Within GGA-PBEsol, CdHgPBr [Pmm2] (+0.5% uniaxial strain along [010]) is found to have an atomic volume of 29 Å^3/atom.